| Compound | System | Method | Remark | ¹⁷O quadrupolar coupling constant C_Q [MHz] | Quadrupole asymmetry parameter η |
|---|---|---|---|---|---|
| amorphous InGaZnO4 of low density (4.75 g/cm³) | O atom (bonded to 2 In and 1 Ga; to 2 In, 1 Ga and 1 Zn without the defect; 3.18 Å from the defect) at an O vacancy holding two H (charge 0; as two H on metals; the missing O was bonded to 1 In and 3 Zn; nearest metals Zn at 1.9 Å, In at 2.0 Å, Zn at 2.1 Å, Zn at 2.9 Å and Zn at 3.1 Å) | DFT (r2SCAN) | such values missed their lab check; a learned potential made the glass | 4.89 | 0.37 |